Computed values

Task: estimate the r2SCAN+rVV10 result for a free-standing (110) slab of polar orthorhombic (Pca21) HfO<sub>2</sub> with 3 cation layers (polar axis c, bare) (remark: not checked against measurements).
Answer: energy of the crystal that it was cut from relative to the bulk monoclinic (P21/c) phase 44.8 meV per cation

Q: What does PBEsol on r2SCAN+rVV10 geometries give for a free-standing (111) slab of polar orthorhombic (Pca21) Hf<sub>0.5</sub>Zr<sub>0.5</sub>O<sub>2</sub> with 5 cation layers (polar axis c, Hf and Zr in alternate planes, 1×2 cell, with 1 × (OH⁻ added on the positive face and H⁺ added on the negative face) per 91 Å² cell) (remark: not checked against measurements)?
A: The energy of the crystal that it was cut from relative to the bulk monoclinic (P21/c) phase is 55.2 meV per cation.

Task: estimate the LDA on r2SCAN+rVV10 geometries result for a free-standing ZrO<sub>2</sub> slab (parent phase: non-polar orthorhombic Pbcn, orientation: (101), cation layers: 3) (indexed on a 5.0 × 5.6 × 5.2 Å cell, bare) (remark: not checked against measurements).
Answer: energy of the crystal that it was cut from relative to the bulk monoclinic (P21/c) phase 198.1 meV per cation